When the Hᵢ defect in monoclinic Ga₂O₃ (charge +1, Cs symmetry, local vibrational mode: the 2nd highest of 3, a bend or wag of H across its bond to O) is calculated with DFT-r2SCAN, the Δω_harm (H→D at the defect) is -386.3 cm^-1, the ν(H)/ν(D) (harmonic, H → D at the defect) is 1.383 and the harmonic isotopic shift on replacing ¹⁶O with ¹⁸O at a site 1.06 Å from the defect's H is -1.9 cm^-1.

We ran DFT-r2SCAN on interstitial H next to interstitial O in HfZrO4 [Pc] (polar orthorhombic phase, Hf and Zr in alternate (001) planes, charge +1, at a 3-fold site of O, C1 symmetry, local vibrational mode: the 3rd highest of 4, a bend or wag of H across its bond to O) and found that its harmonic isotopic shift on replacing ¹⁶O with ¹⁸O at a site 0.97 Å from the defect's H is -3.1 cm^-1.

When the (Lu_{Hf} + C_{O}) complex in m-HfO₂ (charge +3, at a 3-fold site of O, C1 symmetry, local vibrational mode: the 2nd highest of 3, an asymmetric O-C-O stretch) is calculated with DFT-r2SCAN (remark: its lab check passed, but had no case like this; the structure may be metastable in r2SCAN), the ¹²C→¹³C isotope shift of the harmonic frequency for the defect's C atom is -30.4 cm^-1 and the harmonic isotopic shift on replacing ¹⁶O with ¹⁸O at a site 1.33 Å from the defect's C is -15.9 cm^-1.

We ran DFT-r2SCAN on the (Hᵢ + B_{Ge}) complex in zinc-blende SiGe [F4̄3m, #216] (an ordered alloy, charge 0, C3v symmetry, local vibrational mode: the 3rd highest of 6) and found that its change in harmonic wavenumber when the defect's boron-11 atom is replaced by boron-10 is 20.1 cm^-1.